Calculated properties

According to r²SCAN+rVV10, a C atom (in a molecule with no bond to the surface; bonded to N and 3 C; one of 2 alike) of intact adsorbed Mo(NtBu)2(NMe2)2 on β-Si3N4(0001) with 6.0 NH2 and 6.0 NH per nm² (coverage 0.67 per nm²) has a bond length C-N of 1.44 Å, a bond length C-C of 1.53 Å and a height above the adsorbate-free surface's top heavy atom of 6.9 Å.